First-principles data

amorphous In-Ga-Zn oxide (In:Ga:Zn = 5:1:6), In atom (bonded to 4 O; 3.89 Å from the defect) at an O vacancy (charge +2; the missing O was bonded to 2 In and 1 Ga; nearest metals In at 2.2 Å, Ga at 2.5 Å, Zn at 3.2 Å, Zn at 3.3 Å and In at 3.3 Å) | DFT (r2SCAN) (remark: such values missed their lab check, which had only other elements; a learned potential made the glass; includes a lasting rearrangement of the glass; the sign means little, as η is near 1) | quadrupole coupling C_Q of ¹¹⁵In -184 MHz | field-gradient asymmetry η 0.93
gas-phase dissociative electron attachment e⁻ + InMe2(nPr) → InMe(nPr)⁻ + CH3 | B2GP-PLYP-D3(BJ)//ωB97X-D3(BJ) (remark: not checked against measurements) | thermochemical threshold energy at 0 K 1.39 eV
gas-phase reaction Cu(dmae)2 → Cu(dmae) + dmae, dmae: 2-dimethylaminoethoxo | PBE0-D3(BJ) (remark: not checked against measurements) | bond dissociation enthalpy at 298 K 344.5 kJ/mol | reaction entropy at 298 K and 1 bar 222 J/(mol K)
the Pd adatom on Si-terminated MnP-type PdSi(011), ideal cut, lowest-energy termination | r²SCAN + transition-state theory with r²SCAN vibrations (remark: this method missed its lab check on pure metals' adatoms; this ideal face wouldn't be stable in equilibrium) | log10 of the defect's own diffusion coefficient in cm²/s at 300 °C (along [100]) -8.7 | log10 of the surface mass-transport diffusivity δD in cm³/s at 100 °C (along [100], stoichiometric crystal) -36.3 | log10 of the surface mass-transport diffusivity δD in cm³/s at 300 °C (along [100], stoichiometric crystal) -26.8 | log10 of the surface mass-transport diffusivity δD in cm³/s at 400 °C (along [100], stoichiometric crystal) -24.2
gas-phase reaction Zr(N(CH3)2)3Cp → Zr(CH3NCH2)(N(CH3)2)Cp + HN(CH3)2 | r²SCAN-D4//PBE0-D3(BJ) (remark: not checked against measurements) | reaction enthalpy at 298 K 204.9 kJ/mol
gaseous MoCl4(NEt2), name: tetrachloro(diethylamido)molybdenum | binary-encounter-Bethe (BEB) theory on Hartree-Fock orbitals with an ωB97M-V threshold (remark: not checked against measurements; its ionization threshold is unsure; Hartree-Fock's electronic state may differ from DFT's) | total electron-impact ionization cross section at 10 eV 0.137 Å² | total electron-impact ionization cross section at 12 eV 0.720 Å² | total electron-impact ionization cross section at 15 eV 3.36 Å² | total electron-impact ionization cross section at 20 eV 9.57 Å² | total electron-impact ionization cross section at 30 eV 18.6 Å² | total electron-impact ionization cross section at 50 eV 26.3 Å²
rutile TiO₂ (space group No. 136), gallium incorporated on the titanium sublattice, defect charge 0, electron spin 1/2, point symmetry ~C1 | hybrid DFT (HSE06) | net spin on all the Ga atoms -0.01 electrons | net spin on all the O atoms 1.06 electrons | net spin on all the Ti atoms -0.05 electrons
polar orthorhombic (Pca21) Hf0.75Zr0.25O2 with uncompensated vacancies on 1.56% of the O sites, stress-free, one quasi-random Hf24Zr8O63 cell | DFT (LDA) (remark: not checked against measurements) | lattice constant a 5.190 Å | lattice constant b 4.987 Å | lattice constant c 4.996 Å
vapor-phase conversion of Ru(CH₂CHCHCH₂)(CO)₂ into RuH(CH₂CHCHCH₂)(NH₂)(CO)₂ via NH₃ oxidative addition | PBE0-D3(BJ)//ωB97X-D3(BJ) (remark: the same calculation in ωB97M-V missed its lab check on activation energies; part of the path wasn't followed, so the barrier may be higher) | activation enthalpy at 298 K (from separated reactants, singlet path) 93.9 kJ/mol
amorphous InGaZnO4 of low density (5.24 g/cm³), Ga atom (bonded to 4 O; 3.62 Å from the defect) at interstitial H (charge -1; as a hydroxyl; nearest metals Zn at 2.7 Å, In at 2.7 Å, Ga at 3.0 Å, Ga at 3.1 Å and In at 3.2 Å) | DFT (r2SCAN) (remark: not checked against measurements; a learned potential made the glass; metals trap two of the electrons, and in HSE06 such forms are almost never as stable as charge +1; includes a lasting rearrangement of the glass; without the cell's charged background, about 0.2 eV higher per unit of positive charge; with the core hole its sign may differ) | initial-state Ga 1s binding-energy shift (relative to its element's mean in the defect-free film) 0.16 eV | initial-state Ga 1s binding-energy shift (relative to the same atom without the defect) -0.01 eV
amorphous SiO2, one He atom | transition-state theory on r²SCAN on r²SCAN+rVV10 geometries (remark: not checked against measurements; a learned potential made the glass; uncertain by an order of magnitude or more) | log10 of the permeability in mol/(m s Pa) (dilute gas, 25 °C, median over 5 cells) -17.3 | log10 of the permeability in mol/(m s Pa) (dilute gas, 200 °C, median over 5 cells) -15.8 | log10 of the permeability in mol/(m s Pa) (dilute gas, 400 °C, median over 5 cells) -14.9 | log10 of the permeability in mol/(m s Pa) (dilute gas, 900 °C, median over 5 cells) -14.1
reactant complex (RC) for the ligand-exchange reaction SiH₂I₂ + AlCl₃ → SiHClI₂ + AlHCl₂ in the gas phase, multiplicity: singlet | ωB97X-D3(BJ) | Si-H distance (bond that the reaction breaks) 1.47 Å | Si-H Mayer bond order (bond that the reaction breaks) 0.94 | Al-Cl distance (bond that the reaction breaks) 2.11 Å | Al-Cl Mayer bond order (bond that the reaction breaks) 1.12 | Si-Cl distance (bond that the reaction forms) 3.40 Å | Si-Cl Mayer bond order (bond that the reaction forms) 0.06